Calculated properties

When the (001) facet of tetragonal GaZn$_{2}$RuBa (P4/mmm) (a half-occupied layer of BaGa termination above RuZn$_{2}$) is calculated with r2SCAN meta-GGA, the surface energy is 1.2 J/m2.